{"formula": "K₁₀SrSi₁₂", "sg": "I4̄3m", "xc": "HSE06", "calculated band-gap energy [eV]": 1.7}
{"formula": "RbSr₂CdF₈", "sg": "Pmmm", "xc": "HSE06", "calculated band-gap energy [eV]": 2.4}
{"formula": "Ba₂OBrF", "sg": "P3m1", "xc": "HSE06", "calculated band-gap energy [eV]": 4.6}
{"formula": "Tl₃PbU₃Se₈", "sg": "R3̄m", "xc": "r2SCAN+rVV10", "calculated band-gap energy [eV]": 0.0}